Computed values

Q: What does DFT-PBE give for a (100)-oriented VWC surface in Pmn21, No. 31 (film thickness 4.4 Å)?
A: The mean distance to the nearest neighbour is 1.993 Å, the distance between the film's outermost nuclei is 3.135 Å and the shortest distance between two atoms is 1.935 Å.

Q: What does DFT-PBEsol give for a (001)-oriented MoCrSi2 surface in P21, No. 4 (film thickness 14.1 Å)?
A: The surface energy is 2.5 J/m².

Q: What does DFT-PBEsol give for the (11-20) surface of hexagonal diamond Si in P63/mmc (3.8 Å film, hydrogen-capped)?
A: The distance between the film's outermost nuclei other than H is 1.890 Å and the shortest distance between two atoms other than H is 2.341 Å.

Q: What does DFT (LDA) give for an isolated sheet of CoCrCl6?
A: The electron affinity is 5.6 eV.

Q: What does SevenNet-l3i5 (machine-learned potential) give for substitutional antimony on the lead site (Sb(Pb)) in ScPb2TaO6 in Amm2, No. 38 (1 out of 6)?
A: The substitution energy is 0.7 eV.

Task: estimate the DFT (LDA) result for substitutional gallium on the titanium site (Ga(Ti)) in a sheet of ZrTiP2Cl2 (1 out of 6).
Answer: net spin moment of the cell 1 μB and largest spin moment on one atom 0.260 μB

Q: What does PET-MAD-S 1.6 (machine-learned potential) give for the (100) surface of Au3Bi in Pmmn (11.6 Å film)?
A: The surface energy is 0.9 J/m².

Task: estimate the DFT (r2SCAN) result for Li2Sr in Fd-3m, No. 227.
Answer: density of states within about 0.4 eV of the Fermi level 0.728 states/eV per atom